Simulation summary

Crystal & Case & Theory & Remark & Result \\
\hline
BPSG (Si28B6P4O75 model, Si:B:P = 14:3:2) & one triplet O2 molecule, at one cell's bottleneck, in a ring of 4 Si, 1 B, 2 P and 7 O atoms, centred 1.82 Å from the nearest atom of the undisturbed glass, closest contact O to O 2.43 Å & r²SCAN on r²SCAN+rVV10 geometries & not checked against measurements; the glass is a bond-switching model; the search can miss sites where the gas takes an electron or reacts & activation energy of permeability (peak of the lowest-barrier path across the glass, gas-phase reference) 1.30 eV; diffusion barrier (highest point on the lowest-barrier path through the glass, relative to the lowest-energy site) 1.39 eV \\
organosilicate glass (SiCOH) with CH2 as a quarter of its bridges (modelled as Si32C16O48H32) & one Xe atom, at one cell's bottleneck, in a ring of 12 Si, 3 C and 9 O atoms, centred 1.57 Å from the nearest atom of the undisturbed glass, closest contact Xe to H 2.62 Å & rev-vdW-DF2 on r²SCAN+rVV10 geometries & not checked against measurements; the glass is a bond-switching model & activation energy of permeability (peak of the lowest-barrier path across the glass, gas-phase reference) 0.91 eV; diffusion barrier (highest point on the lowest-barrier path through the glass, relative to the lowest-energy site) 1.30 eV \\
amorphous SiO2 of low density & one Kr atom, at one cell's bottleneck, in a ring of 8 Si and 8 O atoms, centred 2.72 Å from the nearest atom of the undisturbed glass, closest contact Kr to O 2.95 Å & r²SCAN+rVV10 & not checked against measurements; the glass is a bond-switching model & activation energy of permeability (peak of the lowest-barrier path across the glass, gas-phase reference) 0.12 eV; diffusion barrier (highest point on the lowest-barrier path through the glass, relative to the lowest-energy site) 0.45 eV; ZPE correction to the permeation barrier 0.01 eV \\
amorphous SiO2 with one OH group to six Si (modelled as Si36O75H6) & one H2 molecule, at one cell's bottleneck, in a ring of 9 Si and 9 O atoms, centred 1.75 Å from the nearest atom of the undisturbed glass, closest contact H to H 2.06 Å & PBE0-D3(BJ) on r²SCAN+rVV10 geometries & not checked against measurements; the glass is a bond-switching model & activation energy of permeability (peak of the lowest-barrier path across the glass, gas-phase reference) 0.29 eV; diffusion barrier (highest point on the lowest-barrier path through the glass, relative to the lowest-energy site) 0.45 eV \\
phosphosilicate glass (PSG) with P:Si = 1:8 (Si32P4O74 model) & one Xe atom, at one cell's bottleneck, in a ring of 9 Si, 1 P and 10 O atoms, centred 2.21 Å from the nearest atom of the undisturbed glass, closest contact Xe to O 2.89 Å & r²SCAN+rVV10 & not checked against measurements; the glass is a bond-switching model & activation energy of permeability (peak of the lowest-barrier path across the glass, gas-phase reference) 2.31 eV; diffusion barrier (highest point on the lowest-barrier path through the glass, relative to the lowest-energy site) 2.03 eV; ZPE correction to the permeation barrier 0.02 eV \\
a-SiOCN containing 11 at.% H (Si40O40N18C10H14 cell) & one H2 molecule, at one cell's bottleneck, in a ring of 8 Si, 1 C, 2 N and 5 O atoms, centred 2.15 Å from the nearest atom of the undisturbed glass, closest contact H to H 2.09 Å & rev-vdW-DF2 on r²SCAN+rVV10 geometries & not checked against measurements; the glass is a bond-switching model; the top is approximate, as no saddle converged & activation energy of permeability (peak of the lowest-barrier path across the glass, gas-phase reference) 0.08 eV; diffusion barrier (highest point on the lowest-barrier path through the glass, relative to the lowest-energy site) 0.23 eV \\
a-C:H (36 at.% H, C96H54) & one He atom & PBE0-D3(BJ) on r²SCAN+rVV10 geometries & not checked against measurements; the glass is a bond-switching model & permeation energy barrier ΔE_perm (top of the easiest pathway through the glass, with the free gas as zero), median value for 5 cells 0.42 eV; median diffusion barrier over 5 cells (highest point on the lowest-barrier path through the glass, relative to the lowest-energy site) 0.45 eV \\
F-doped silicon oxide (SiOF) with 7 at.% F (amorphous Si36F8O68 model) & one Ar atom, at one cell's bottleneck, in a ring of 8 Si and 8 O atoms, centred 2.44 Å from the nearest atom of the undisturbed glass, closest contact Ar to O 2.76 Å & r²SCAN+rVV10 & not checked against measurements; the glass is a bond-switching model & activation energy of permeability (peak of the lowest-barrier path across the glass, gas-phase reference) 0.45 eV; diffusion barrier (highest point on the lowest-barrier path through the glass, relative to the lowest-energy site) 0.71 eV; ZPE correction to the permeation barrier 0.02 eV \\
SiCO glass without hydrogen (carbon content 9 at.%, represented by Si42C10O64) & one HF molecule, at one cell's bottleneck, in a ring of 7 Si and 7 O atoms, centred 2.3 Å from the nearest atom of the undisturbed glass, closest contact H to O 1.57 Å & rev-vdW-DF2 on r²SCAN+rVV10 geometries & not checked against measurements; the glass is a bond-switching model; for the intact gas, which may also react with the glass & activation energy of permeability (peak of the lowest-barrier path across the glass, gas-phase reference) 0.07 eV; diffusion barrier (highest point on the lowest-barrier path through the glass, relative to the lowest-energy site) 0.51 eV \\
amorphous Si4O5N2 & one NO molecule, at one cell's bottleneck, in a ring of 7 Si, 4 N and 3 O atoms, centred 1.99 Å from the nearest atom of the undisturbed glass, closest contact N to N 2.38 Å & rev-vdW-DF2 on r²SCAN+rVV10 geometries & not checked against measurements; a learned potential made the glass; the search can miss sites where the gas takes an electron or reacts & activation energy of permeability (peak of the lowest-barrier path across the glass, gas-phase reference) 1.05 eV; diffusion barrier (highest point on the lowest-barrier path through the glass, relative to the lowest-energy site) 1.38 eV \\
porous organosilicate glass (SiCOH) with two methyl groups to three Si (modelled as Si27C18O45H54) & one Ne atom, at one cell's bottleneck, centred 2.69 Å from the nearest atom of the undisturbed glass, closest contact Ne to H 2.71 Å & r²SCAN+rVV10 & not checked against measurements; the glass is a bond-switching model; a lower path may be missing; the top is approximate, as no saddle converged & activation energy of permeability (peak of the lowest-barrier path across the glass, gas-phase reference) -0.05 eV; diffusion barrier (highest point on the lowest-barrier path through the glass, relative to the lowest-energy site) 0.07 eV; ZPE correction to the permeation barrier 0.00 eV \\
amorphous sp²-bonded BN & one HF molecule, at one cell's bottleneck, in a ring of 9 B and 9 N atoms, centred 2.15 Å from the nearest atom of the undisturbed glass, closest contact H to N 1.45 Å & PBE0-D3(BJ) on r²SCAN+rVV10 geometries & not checked against measurements; the glass is a bond-switching model; for the intact gas, which may also react with the glass & activation energy of permeability (peak of the lowest-barrier path across the glass, gas-phase reference) 0.17 eV; diffusion barrier (highest point on the lowest-barrier path through the glass, relative to the lowest-energy site) 0.62 eV \\
a-SiN:H with 20 at.% H (Si44N62H26 model) & one Xe atom & r²SCAN on r²SCAN+rVV10 geometries & not checked against measurements; the glass is a bond-switching model & permeation energy barrier ΔE_perm (top of the easiest pathway through the glass, with the free gas as zero), median value for 5 cells 6.42 eV \\
hydrogenated amorphous silicon carbonitride (SiCN:H) with 21% H (modelled as Si46N32C26H28) & one HCl molecule & PBE0-D3(BJ) on r²SCAN+rVV10 geometries & not checked against measurements; the glass is a bond-switching model; for the intact gas, which may also react with the glass; may be too low, as a cell with no path isn't counted & barrier to permeation (highest point of the easiest path through the glass, relative to the free gas, median from one cell) 0.74 eV \\
a-SiC:H (42 at.% H, Si40C44H60) & one N2 molecule, at one cell's bottleneck, in a ring of 12 Si and 12 C atoms, centred 1.37 Å from the nearest atom of the undisturbed glass, closest contact N to H 2.19 Å & r²SCAN on r²SCAN+rVV10 geometries & not checked against measurements; the glass is a bond-switching model & activation energy of permeability (peak of the lowest-barrier path across the glass, gas-phase reference) 2.46 eV; diffusion barrier (highest point on the lowest-barrier path through the glass, relative to the lowest-energy site) 1.86 eV \\
hydrogenated amorphous silicon, with 10% H (modelled as H12Si108) & one Ne atom, at one cell's bottleneck, in a ring of 9 Si atoms, centred 2.25 Å from the nearest atom of the undisturbed glass, closest contact Ne to Si 2.47 Å & PBE0-D3(BJ) on r²SCAN+rVV10 geometries & not checked against measurements; a learned potential made the glass & activation energy of permeability (peak of the lowest-barrier path across the glass, gas-phase reference) 2.70 eV; diffusion barrier (highest point on the lowest-barrier path through the glass, relative to the lowest-energy site) 2.69 eV \\